ωB97M-V//r2SCAN+rVV10 predicts that the reaction O-H* + HfCpCl3 → O-Hf(C5H5)Cl2* + HCl (HfCpCl3 = trichloro(cyclopentadienyl)hafnium) at a full inhibitor layer of acetic acid (bound by AcOH + OH* → C2H3O2* + H2O; 3.4 per nm²) on amorphous SiO2 with 4.1 OH per nm² (1.45 nm² cell) (remark: not checked against measurements; one patch of a glass that a learned potential made; the separated products may be too high; the slab has a lower form) has a net reaction energy with reactants and products at infinite separation of 0.08 eV.

optB88-vdW//rev-vdW-DF2 gives the elementary step CH3O* + * → CH3* + O* on Ni(111) (remark: not checked against measurements) a Δ_rE for separately adsorbed species of -0.22 eV.

RPBE//r2SCAN+rVV10 predicts that the reaction Br* + H* → HBr(g) (recombinative desorption) at two neighbouring rebonded atoms at a step's foot (Si-Br and Ge-H) on otherwise Cl-covered Si(001)-2×1 with rebonded SB steps (4.73 nm² cell) (remark: not checked against measurements) has a reaction energy ΔE_r to the isolated products of 2.34 eV, a ΔE(ads. products), pre-desorption reaction energy of 2.01 eV and a desorption energy of the gaseous product of 0.33 eV.

rev-vdW-DF2//r2SCAN+rVV10 predicts that the reaction O-Hf(C5H5)(NMe2)2* + O → O-Hf(C5H5)(NMe2)(NMeCH2)* + OH (hydrogen abstraction by a radical; following O-H* + HfCp(NMe2)3 → O-Hf(C5H5)(NMe2)2* + HNMe2; the grafted Hf is bonded to two O of the surface) on hydroxylated monoclinic HfO2(-111), with 2.3 terminal OH and 2.3 bridging OH per nm² (1.31 nm² cell) (remark: not checked against measurements) has a net reaction energy including product desorption, from separated reactants to separated products of -1.01 eV.

rev-vdW-DF2 gives *AlI2 → *AlI + *I on the Al/Co-terminated CoAl(110) facet (remark: this method puts whole depositions too far uphill; a bond is so stretched that an adsorbate may be little more than its pieces) a Δ_rE for separately adsorbed species of -0.16 eV.

r2SCAN+rVV10//rev-vdW-DF2 predicts that dissociation of adsorbed cyclo[CH2CH2CH2CH2CH2CH2CHCH] into cyclo[CH2CH2CH2CHCH2CH2CHCH]* and H* on Ir(211) (remark: not checked against measurements) has a Δ_rE for separately adsorbed species of -0.49 eV.

RPBE//rev-vdW-DF2 gives the elementary step CH3CH(CH3)NC(CH3)NC(CH2)CH2* + * → CH3C(CH3)NC(CH3)NC(CH2)CH2* + H* on Cu(111) (remark: not checked against measurements) a Δ_rE for separately adsorbed species of 0.40 eV.

rev-vdW-DF2//r2SCAN+rVV10 gives the reaction AlEt3 → AlEt2* + Et* (AlEt3 = triethylaluminium) at a full inhibitor layer of butanethiol (bound by BuSH → C4H9S* + ½ H2; 5.9 per nm²), less one molecule per cell, on bare Mo(110) surface (1.54 nm² cell) (remark: not checked against measurements; the inhibitors move aside, over an unknown barrier) a ΔE_rxn (separated reactants → adsorbed products) of 0.76 eV.